DFT results

[r2SCAN meta-GGA] monoclinic Cd3MgNaP3 in Cm: conduction-band effective mass = 0.10 mₑ
[r2SCAN meta-GGA] cotunnite-type PbBr2 in Pnma: conduction-band effective mass = 0.80 mₑ
[r2SCAN meta-GGA] orthorhombic indium oxyiodide (InOI) in Pmmn: conduction-band effective mass = 0.24 mₑ
[r2SCAN+D4] Zn2P2S6 in C2/m: conduction-band effective mass = 0.35 mₑ
[r2SCAN+rVV10] tetragonal SnRbIBr2 in P4/mbm: conduction-band effective mass = 0.13 mₑ
[r2SCAN meta-GGA] rhombohedral In2Cd3Te6 in R3: conduction-band effective mass = 0.17 mₑ
[r2SCAN meta-GGA] spinel tin nitride: conduction-band effective mass = 0.12 mₑ
[r2SCAN meta-GGA] triclinic Sb2AsO8P in P-1: conduction-band effective mass = 1.84 mₑ
[r2SCAN meta-GGA] orthorhombic ordered Ga0.5Al0.5N in Pna2_1: conduction-band effective mass = 0.28 mₑ
[r2SCAN meta-GGA] ThSn2O4 in I4/mmm: conduction-band effective mass = 0.32 mₑ
[r2SCAN meta-GGA] monoclinic TaHf2YO8 in P2/c: conduction-band effective mass = 2.23 mₑ
[r2SCAN+D4] monoclinic tellurium monoiodide (TeI) in C2/m: conduction-band effective mass = 0.25 mₑ
[r2SCAN+rVV10] cubic BiAgRb2Br6 in Fm-3m: conduction-band effective mass = 0.30 mₑ
[r2SCAN meta-GGA] monoclinic ordered Sn0.5Ge0.5I2 in P2_1: conduction-band effective mass = 0.33 mₑ
[r2SCAN+rVV10] rhombohedral MnMgCl6 in R3: conduction-band effective mass = 5.43 mₑ
[r2SCAN meta-GGA] SrCdZnO3 in Cmcm: conduction-band effective mass = 0.36 mₑ